First-principles data

monoclinic ZrO₂, titanium–magnesium complex (TiZr–MgZr), charge -1, spin 1/2, about C1 symmetry, nucleus: Ti with 7 O at 1.78 to 2.51 Å, part of the defect, 4.22 Å from the atom with the most spin by DD-PBE0 on HSE06 geometries (remark: this charge is never the stable one) => Voronoi atomic spin population ρ 0.000 electrons
the gas-phase protolysis Ti(CH3O)3Br + CH3OH → Ti(CH3O)4 + HBr by ωB97M-V//ωB97X-D3(BJ) (remark: this method missed its lab check on transition metals' reaction enthalpies) => reaction enthalpy ΔH_r (298 K) 33.6 kJ/mol, Gibbs free energy of reaction at 100 °C and 1 bar 37.9 kJ/mol, Gibbs free energy of reaction at 200 °C and 1 bar 39.6 kJ/mol, Gibbs free energy of reaction at 300 °C and 1 bar 41.3 kJ/mol, Gibbs free energy of reaction at 400 °C and 1 bar 43.0 kJ/mol
Sn-alloyed polar Pca2₁ HfO₂ with Sn on 6.25% of cation sites, (111)-oriented film at -2% epitaxial strain, biaxial, one Hf₃₀Sn₂O₆₄ special quasirandom structure, uniform switching through the Pbcm phase, oxygen ions passing through the cation planes by r²SCAN+rVV10 => average anion displacement relative to the cations 0.663 Å, mean effective charge of an anion over its switching displacement -2.05 e
a-Ga-Zn-O (cation ratio Ga:Zn = 5:1), Zn atom (bonded to 4 O; 3.95 Å from the defect) at interstitial H (charge -1; as a hydroxyl; nearest metals Ga at 2.5 Å, Ga at 2.5 Å, Ga at 2.5 Å, Zn at 2.6 Å and Ga at 3.2 Å) by LAK on r²SCAN geometries (remark: such values missed their lab check; a learned potential made the glass; metals trap two of the electrons) => ⁶⁷Zn NQCC (C_Q) -17.4 MHz
isolated Ta(ads) on biaxially strained Ru(0001) (ε = −1.5%, compressive) by transition-state theory on RPBE with r²SCAN+rVV10's prefactor (remark: not checked against measurements) => single-path hopping rate in the most favorable direction at 25 °C 7500 s⁻¹, single-path hopping rate in the most favorable direction at 100 °C 370000 s⁻¹, single-path hopping rate in the most favorable direction at 250 °C 3.2e+07 s⁻¹, single-path hopping rate in the most favorable direction at 400 °C 3.8e+08 s⁻¹
ZnSe, niobium replacing zinc (NbZn), at the chemical-potential limit giving the lowest formation energy, Δμ(Nb) = -0.35 eV, Δμ(Zn) = -0.17 eV (elemental references) by r²SCAN with HSE06 band edges (remark: not checked against measurements) => formation energy E_f of the defect with charge +2 for a Fermi level at the top of the valence band -0.03 eV, formation energy E_f of the defect with charge +1 for a Fermi level at the top of the valence band 0.46 eV, formation energy E_f of the defect with charge 0 for a Fermi level at the top of the valence band 2.68 eV, formation energy ΔE_f with the Fermi level at the center of the bandgap 1.67 eV
CH₃OH* → CH₂OH* + H* on Ir(111) precovered with 2.9 CH₂CHCH₂/nm², 1.03 nm² of surface per periodic cell by r²SCAN+rVV10//rev-vdW-DF2 (remark: not checked against measurements) => ΔE of reaction with adsorbates at infinite separation -0.32 eV
amorphous In-Ga oxide (In:Ga = 2:1), O atom (bonded to 4 In; 2.91 Å from the defect) at interstitial H (charge -1; as H on metal; nearest metals In at 1.8 Å, In at 2.3 Å, Ga at 2.5 Å, In at 3.2 Å and Ga at 3.5 Å) by HSE06 on r²SCAN geometries (remark: such values missed their lab check; a learned potential made the glass; usually not the lowest form at this charge) => ¹⁷O quadrupolar coupling constant C_Q -1.37 MHz
InAs (F4̄3m), uniaxial tension along [111] superimposed on a constant hydrostatic pressure of 8 GPa, other stress components relaxed, stress and strain relative to the hydrostatic state by r²SCAN => true stress at 1% elongation 1.04 GPa, true stress at 2.5% elongation 2.66 GPa, true stress at 5% elongation 5.42 GPa, true stress at 7.5% elongation 8.18 GPa, true stress at 10% elongation 10.9 GPa, true stress at 12.5% elongation 13.4 GPa
(2×1)-reconstructed silicon (100) surface with one fluorine atom bonded to each dimer atom, one impact of a neutral 50 eV Ar atom, θ = 75°, impact parameters 1.24 Å to F at 1.5 Å above the top and 0.74 Å to F at 1.5 Å above the top, T = 0 K, depth z positive into the slab from the highest host atom, z < 0 above it by r²SCAN molecular dynamics (remark: one trajectory, not a mean) => projectile nearest-neighbour distance after 0.8 fs 3.24 Å, projectile nearest-neighbour distance after 5 fs 2.82 Å, projectile nearest-neighbour distance after 9.2 fs 2.50 Å, projectile nearest-neighbour distance after 13.4 fs 2.33 Å, projectile nearest-neighbour distance after 17.6 fs 2.35 Å, projectile nearest-neighbour distance after 21.8 fs 2.56 Å
ferroelectric LiNbO₃, chromium replacing niobium (CrNb) by DD-RSH-CAM (remark: less sure for a partly filled d or f shell; a charge may not be stable; this method missed its lab check) => triple acceptor level (2-/3-) below E_c 0.47 eV
Ge–Si bond oxidation in GeH(SiH₃)(OH)-SiH₃ (SiGe model cluster) by aqueous ClO⁻, 1 M etchant, +3 explicit H2O, multi-step oxidation by ωB97M-V/SMD//B3LYP-D4 (remark: this method missed its lab check) => electronic energy of the entrance-channel complex relative to the separated-reactant asymptote -42.7 kJ/mol, electronic energy of the first transition state (Si-O bond formation) relative to the separated reactants -38.8 kJ/mol, electronic energy of the intermediate relative to separated reactants, bond intact -42.5 kJ/mol, electronic energy of the second transition state relative to the separated reactants (Ge-O forms, Ge-Si breaks and O-Cl breaks) -28.6 kJ/mol, electronic energy of the product complex relative to the isolated reactants -489.6 kJ/mol
polar orthorhombic Hf₀.₅Zr₀.₅O₂(111) thin film (space group Pca2_1) with iridium (111) top and bottom electrodes shorted together, 6 cation planes thick, ordered alloy, fcc Ir strained to fit the film, abrupt single-domain model, polarization counted from cubic fluorite, with 1/2 O removed and 1/2 N added for each outermost cation at its top interface, at the top electrode by RPBE on r²SCAN+rVV10 geometries (remark: the same calculation in r2SCAN+rVV10 missed its lab check; includes any change in the interface's bonding) => Δφ_Bn on switching P from pointing toward the electrode to pointing away from it 0.22 eV
bilayer of a-Al₂O₃ on top of a-SiO₂, Al atom (bonded to 4 O at 1.75 to 1.91 Å; 3.1 Å from the defect's centre; 1.8 Å into the amorphous Al2O3 from the interface) at an O vacancy with added 2 H (charge +4; 2.0 Å into the amorphous Al2O3 from the interface) in a stack by PBEsol ΔSCF on HSE06 geometries (remark: atoms' shifts narrowly missed their lab check; one small model of the interface; includes a wider rearrangement of the stack; an unsure alignment; atoms move off their sites; the passivant doesn't stay bonded at the defect; the frozen core made Al's shifts 12% off in test molecules) => Al 2p BE shift vs. the same atom without the defect 3.39 eV, Al 2p initial-state shift referenced to the same atom without the defect 3.45 eV, final-state (screening) contribution to the Al 2p binding energy shift relative to the same atom in the defect-free structure -0.06 eV
InP, hydrogen–silicon complex (Hᵢ–Si_In), charge 0, C3v symmetry, local vibrational mode: the 2nd highest of 7, a bend or wag of H across its bond to Si, 2-fold degenerate by r²SCAN => proportion of the vibrational mode's kinetic energy localised on the hydrogen of the defect 0.98
gas-phase dissociation SeCl(OSiMe3) → Se(OSiMe3) + Cl by r²SCAN-D4//ωB97X-D3(BJ) (remark: not checked against measurements) => BDE(0 K) 2.69 eV